With DFT-r2SCAN, we obtain for dilute-limit Ir incorporation in Mo (molybdenum) (remark: it replaces Mo) an enthalpy of dissolution of the solute from its elemental form of 0.38 eV, an enthalpy of solution at saturation of 1.06 eV, a solute misfit volume of -1.3 Å³ per solute atom and a strongest impurity–vacancy binding energy (vacancy on a neighbouring site) of 0.58 eV.

With DFT-r2SCAN, we obtain for dilute-limit Ga incorporation in Cu₇Ni (Fm3̄m) (remark: it replaces Cu; with a chemical potential of 0.0 eV for the replaced atom) an enthalpy of dissolution of the solute from its elemental form of -0.71 eV.